Task: estimate the PBEsol+U result for a neutral sodium-site vacancy (V_{Na}) in MnNaO₂ (space group #2) (32-atom host supercell) (remark: doubtful).
Answer: total magnetization of the cell 0.059 μ_B and highest spin moment of any atom 3.752 μ_B

Task: estimate the PBE result for ZnAg₄MgLi₂ (space group #166).
Answer: E_form -0.2 eV atom⁻¹